* defect chalcopyrite cadmium aluminum selenide: r2SCAN ΔHf -0.97 eV atom⁻¹
* Ga2Hf5N3 (space group R-3m), compare: mixture: RPBE against the same mixture relaxed again energy above the competing-phase mixture (RPBE) 13 meV per atom
* X2-scandium oxyorthosilicate (space group C2/c): r2SCAN0, of the electrons alone, at long wavelengths birefringence Δn 0.022, refractive index 1.807 [expt.: refractive index 1.82 (monoclinic C2/c, single crystal, least principal value)]
* CrO₆SbZr (space group P4₂nm): r2SCAN+U largest atomic magnetic moment 2.46 Bohr magnetons, μ_0M_s 0.00 T, energy of the lowest non-ferromagnetic order relative to the ferromagnetic state -2 meV per magnetic atom
* Ag₂GeS₂Te (space group Cc): r2SCAN ΔHf -0.20 eV atom⁻¹
* AuGa₃Nd (space group I4mm): r2SCAN (remark: 4f moments left out) net spin moment 0.00 μB per atom
* Hf4NbN4 (space group I4/m), (310) surface: r2SCAN E_surf 1.82 J/m²
* CdPb₃Se₄ (space group R-3m): r2SCAN+rVV10 cell volume per atom 27.3 A^3/atom
* Hg₂MgS₃ (space group Imm2): r2SCAN+rVV10 max. principal κL (300 K, BTE, r2SCAN) 1.61 W/(m·K)
* CrF3 (space group R-3c): Meep, on r2SCAN+U with the gap of HSE06 wire-grid polarizer extinction ratio at 365 nm 0.0 dB, optical transmission through the wire-grid polarizer (WGP) at 365 nm 96 %
* Li₂Se₃Sn₂ (space group R-3m), temperature: 600, bands: hse06, carriers: electrons, doping: 19: perturbation theory (r2SCAN) high-frequency dielectric constant used as input to AMSET 12.0
* CdCu₂S₃SiTe (space group Cm): HSE06 computed direct band gap 1.84 eV, density 4.76 g/cm³, E_compound − E_competing phases 47 meV per atom